Crystal & Symmetry & Case & Theory & Cell volume per atom [Å^3/atom] \\
\hline
SrBi2O4 & C2/m & at 1 GPa & rev-vdW-DF2 & 17.6 \\